According to r²SCAN+rVV10, the (001) surface of Al2Ge7Se in I-4m2 has a surface energy of 0.94 J/m2.
According to r2SCAN, the (122) surface of AlSi3C3N in Pmm2 has a surface energy of 2.88 J/m2.
At the r²SCAN+rVV10 level, the rhombohedral Pt2Te2Zn (0001) surface in R-3m shows a surface energy of 0.38 J/m2.
At the r2SCAN level, the monoclinic AsLi6Pd5 (001) surface in P2/m shows a surface energy of 0.95 J/m2.
According to r2SCAN, the rhombohedral CaGa3N3 (01-18) surface in R3m (remark: may be polar) has a surface energy of 1.42 J/m2.
At the r2SCAN level, the tetragonal Ca2O4Ti (110) surface in I4/mmm (remark: may be polar) shows a surface energy of 2.71 J/m2.
According to r2SCAN, the (0001) surface of CaGa2N2 in P-6m2 has a surface energy of 1.83 J/m2.
At the r2SCAN level, the trigonal C9CaN18Na12Sr2 (0001) surface in P-3m1 shows a surface energy of 0.88 J/m2.
According to r2SCAN, the hexagonal Ca3GeMg6Si3Sn (10-11) surface in P63 (remark: may be polar) has a surface energy of 1.01 J/m2.
According to r2SCAN, the cubic Be3Ge3O13Zn4 (211) surface in P-43n has a surface energy of 0.99 J/m2.
At the r2SCAN level, the hexagonal B4ReRu (10-11) surface in P-6m2 shows a surface energy of 3.31 J/m2.
At the r2SCAN level, the monoclinic AsSbSiZn (11-1) surface in Cc (remark: may be polar) shows a surface energy of 0.76 J/m2.
According to r²SCAN+rVV10, the tetragonal BeHgTe2 (101) surface in I-42d has a surface energy of 0.55 J/m2.
At the PBEsol level, the hexagonal GePb3Tm5 (0001) surface in P63/mcm shows a surface energy of 1.15 J/m2.
According to r²SCAN+rVV10, the tetragonal As5Ta4W (312) surface in I41 has a surface energy of 2.14 J/m2.
According to PBEsol, the (211) surface of MgPdSn in F-43m has a surface energy of 1.11 J/m2.